[r²SCAN] beta-N4Si3 [P63/m], (0001) surface plane, t_film = 5.9 Å: calculated band gap = 2.69 eV; vs lab value: bulk N4Si3 (amorphous): band gap 5.0 eV (stoichiometric)
[r²SCAN] HfZr2CN2 [P3m1], neutral Hf-on-Zr antisite (next to 6 N), 24-atom cell: mean outward shift of the defect site's first shell of neighbours = -0.039 Å, largest shift of a host atom = 0.042 Å
[r²SCAN] Al2As2Ga2PSb [Fmm2], neutral Ga vacancy, periodic cell with 32 atoms: mean outward shift of the defect site's first shell of neighbours = -0.156 Å, largest shift of a host atom = 0.482 Å
[GGA-PBE] PdSSe [P212121], (100) surface plane, t_film = 8.4 Å (remark: doubtful: it includes the strain energy of another functional's geometry): surface energy = 0.61 J/m²
[GGA-PBEsol] Cd3GeS4 [R3m]: density of states within about 0.4 eV of the Fermi level = 0.103 states/eV per atom, energy of mixing from GeS and CdS in the R3m structure = -6.098 meV/atom
[GGA-PBEsol] Al3As3Ga2P2 [Imm2] (remark: without LO-TO splitting): highest zone-center phonon = 428 cm⁻¹
[HSE06@PBE] Ga2S3 [R-3], (11-20) surface plane, t_film = 12.4 Å (remark: doubtful: the cells may differ in a second way, such as a distortion that only some of them made, so their differences needn't come from the stated change): electron affinity = 4.36 eV
[GGA-PBE] monoclinic AlNbO4: volume = 12.1 Å³ per atom